DFT results

a-SiO<sub>2</sub> with an OH site density of 4.1 sites/nm², Hf(NO3)4 adsorbed on a full inhibitor layer of acetic acid (bound by AcOH + OH* → C2H3O2* + H2O; 3.4 per nm²), supercell area 1.45 nm², p<sub>gas</sub> = 10 Pa | transition-state theory on HSE06-D3(BJ)//r2SCAN+rVV10 (remark: not checked against measurements; one patch of a glass that a learned potential made; the slab has a lower form; with estimated vibrations) | log10 of the equilibrium fractional coverage by the intact molecule, ignoring reactions (250 °C) -4.1